At the r2SCAN meta-GGA level, WSi2O7 [Pmma] shows a Wulff-averaged surface energy of 0.33 J m⁻², a proportion of the equilibrium particle surface occupied by the dominant facet type of 77 %, an equilibrium crystal shape (ECS) flatness of 5.09, a crystal elongation from the Wulff construction of 1.92, an ECS sphericity of 0.51 and a formation energy at a particle size of 5 nm of -2.617 eV atom⁻¹. According to r2SCAN meta-GGA, KLaHf2Te2O12 [P-3] has a Wulff-averaged surface energy of 0.60 J m⁻², a proportion of the equilibrium particle surface occupied by the dominant facet type of 49 %, an equilibrium crystal shape (ECS) flatness of 2.95, a crystal elongation from the Wulff construction of 1, an ECS sphericity of 0.74 and a formation energy at a particle size of 5 nm of -2.376 eV atom⁻¹. According to r²SCAN+rVV10, Cs2RbPd3In5 [P-6m2] has a Wulff-averaged surface energy of 0.18 J m⁻², a proportion of the equilibrium particle surface occupied by the dominant facet type of 71 %, an equilibrium crystal shape (ECS) flatness of 4.96, a crystal elongation from the Wulff construction of 1 and a formation energy at a particle size of 5 nm of -0.259 eV atom⁻¹. According to r2SCAN meta-GGA, Ir [Cm] has a Wulff-averaged surface energy of 1.87 J m⁻², a proportion of the equilibrium particle surface occupied by the dominant facet type of 34 %, an equilibrium crystal shape (ECS) flatness of 1.28, a crystal elongation from the Wulff construction of 1.2, an ECS sphericity of 0.87 and a formation energy at a particle size of 5 nm of 0.604 eV atom⁻¹. According to r²SCAN+rVV10, RbNaCa2I6 [P-31m] has a Wulff-averaged surface energy of 0.21 J m⁻², a proportion of the equilibrium particle surface occupied by the dominant facet type of 31 %, an equilibrium crystal shape (ECS) flatness of 1.53, a crystal elongation from the Wulff construction of 1, an ECS sphericity of 0.91 and a formation energy at a particle size of 5 nm of -1.654 eV atom⁻¹. According to r2SCAN meta-GGA, rutile HfO2 has a Wulff-averaged surface energy of 1.48 J m⁻², a proportion of the equilibrium particle surface occupied by the dominant facet type of 42 %, an equilibrium crystal shape (ECS) flatness of 1, a crystal elongation from the Wulff construction of 1.28, an ECS sphericity of 0.92 and a formation energy at a particle size of 5 nm of -3.611 eV atom⁻¹. At the r²SCAN+rVV10 level, Bi2CdO4 [P2_1/c] shows a Wulff-averaged surface energy of 0.70 J m⁻², a proportion of the equilibrium particle surface occupied by the dominant facet type of 34 %, an equilibrium crystal shape (ECS) flatness of 1.09, a crystal elongation from the Wulff construction of 1.25, an ECS sphericity of 0.92 and a formation energy at a particle size of 5 nm of -1.212 eV atom⁻¹. At the r2SCAN meta-GGA level, ThCN [C2/m] shows a Wulff-averaged surface energy of 0.90 J m⁻², a proportion of the equilibrium particle surface occupied by the dominant facet type of 63 %, an equilibrium crystal shape (ECS) flatness of 1.05, a crystal elongation from the Wulff construction of 1.36, an ECS sphericity of 0.82 and a formation energy at a particle size of 5 nm of -0.998 eV atom⁻¹. According to r²SCAN+rVV10, RbZr4Cl5 [P21/m] has a Wulff-averaged surface energy of 0.25 J m⁻², a proportion of the equilibrium particle surface occupied by the dominant facet type of 77 %, an equilibrium crystal shape (ECS) flatness of 5.92, a crystal elongation from the Wulff construction of 1.13, an ECS sphericity of 0.54 and a formation energy at a particle size of 5 nm of -1.599 eV atom⁻¹. At the r2SCAN meta-GGA level, Cs3Rb2Ti8O18 [Pm] (remark: with most of the surface rearranged) shows a Wulff-averaged surface energy of 0.23 J m⁻², a proportion of the equilibrium particle surface occupied by the dominant facet type of 70 %, an equilibrium crystal shape (ECS) flatness of 4.4, a crystal elongation from the Wulff construction of 1, an ECS sphericity of 0.62 and a formation energy at a particle size of 5 nm of -2.941 eV atom⁻¹. According to r2SCAN meta-GGA, AgZnSiO2(BO3) [I-4] has a Wulff-averaged surface energy of 0.57 J m⁻² and an equilibrium crystal shape (ECS) flatness of 1. At the GGA-PBEsol level, Ti24Ge5N21 [P-3m1] shows a Wulff-averaged surface energy of 1.09 J m⁻², a proportion of the equilibrium particle surface occupied by the dominant facet type of 71 %, an equilibrium crystal shape (ECS) flatness of 4.47, a crystal elongation from the Wulff construction of 1, an ECS sphericity of 0.62 and a formation energy at a particle size of 5 nm of -1.558 eV atom⁻¹.